Computed values

We ran harmonic transition-state theory on r2SCAN+rVV10//rev-vdW-DF2 on Ir(CH<sub>2</sub>CHCH<sub>2</sub>)<sub>3</sub>* → Ir(CH<sub>2</sub>CHCH<sub>2</sub>)<sub>2</sub>(CH<sub>2</sub>CCH<sub>2</sub>)* + H* on Ir(111) precovered with 7.4 O/nm² (lateral cell area: 1.61 nm²) (remark: the same calculation in rev-vdW-DF2 missed its lab check on clean surfaces' barriers; the barrier may be far too high, as the path may not begin at the reactant's lowest pose; any barrier to entering the layer is left out; may be too fast, as any rise to the separated fragments isn't counted) and found that its log10 of the unblocked reaction probability per gas-surface encounter at 300 °C (no blocking by the layer) is 0.0.

We ran harmonic transition-state theory on rev-vdW-DF2 on the reaction N2H4* → 2 NH2* on Ru(10-15) precovered with 2.4 Me-amd per nm² (1.69 nm² cell, Me-amd: N,N'-dimethylacetamidinate) (remark: this method missed its lab check on clean surfaces' barriers; any barrier to entering the layer is left out) and found that its log10 of the unblocked reaction probability per gas-surface encounter at 300 °C (no blocking by the layer) is 0.0.

We ran harmonic transition-state theory on RPBE//rev-vdW-DF2 on the reaction Cu(P(CH3)3)(Cp)* → Cu(cyclo[CCHCHCHCH])(P(CH3)3)* + H* on Al-terminated θ-CuAl2(001) precovered with 6.0 C2H5 per nm² (lateral cell area: 1.83 nm²) (remark: the barrier may be too high, as the path starts above the reactants' lowest state; the surface itself rearranges; the layer rearranges into a higher form than its reference, and a lower one may exist; the search may have missed a lower arrangement of the layer; may be too fast, as any rise to the separated fragments isn't counted) and found that its log10 of the unblocked reaction probability per gas-surface encounter at 300 °C (no blocking by the layer) is -42.5.

When the reaction Ni(CH2CHCH2)(Cp)* → Ni(CH2CCH2)(Cp)* + H* on Ni-terminated δ-Ni2Si(100) (axes b < a < c) precovered with 4.8 I per nm² (1.05 nm² cell) is calculated with harmonic transition-state theory on RPBE//rev-vdW-DF2 (remark: the barrier may be too high, as the path starts above the reactants' lowest state; the layer rearranges into a higher form than its reference, and a lower one may exist; a lower path may have been missed; any barrier to entering the layer is left out; may be too fast, as any rise to the separated fragments isn't counted), the log10 of the unblocked reaction probability per gas-surface encounter at 300 °C (no blocking by the layer) is -21.2.

We ran harmonic transition-state theory on rev-vdW-DF2 on the reaction Rh(C2H4)2(Cp)* → Rh(C2H4)2* + (Cp)* on Rh(111) precovered with 3.8 NH per nm² (lateral cell area: 1.57 nm²) (remark: this method missed its lab check on clean surfaces' barriers; any barrier to entering the layer is left out; only an estimate, as no saddle converged; may be too fast, as any rise to the separated fragments isn't counted) and found that its log10 of the unblocked reaction probability per gas-surface encounter at 300 °C (no blocking by the layer) is -4.9.

We ran harmonic transition-state theory on RPBE//rev-vdW-DF2 on the decomposition of surface-bound CH<sub>3</sub>CH<sub>2</sub>OH to surface-bound CH<sub>3</sub>CHOH and H on Mo(110) with 1.7 coadsorbed C<sub>6</sub>H<sub>6</sub> per nm² (lateral cell area: 1.75 nm²) (remark: any barrier to entering the layer is left out) and found that its log10 of the unblocked reaction probability per gas-surface encounter at 300 °C (no blocking by the layer) is -13.0.

We ran harmonic transition-state theory on r2SCAN+rVV10//rev-vdW-DF2 on the dissociation of adsorbed Co(CO)<sub>4</sub> into adsorbed Co(CO)<sub>3</sub> and CO on the Al/Co-terminated CoAl(110) surface bearing 2.2 CH<sub>3</sub>CH(CH<sub>2</sub>)CH<sub>3</sub> per nm² (lateral cell area: 0.91 nm²) (remark: the same calculation in rev-vdW-DF2 missed its lab check on clean surfaces' barriers; the slab's lower magnetic state isn't used; may be too fast, as any rise to the separated fragments isn't counted) and found that its log10 of the unblocked reaction probability per gas-surface encounter at 300 °C (no blocking by the layer) is 0.0.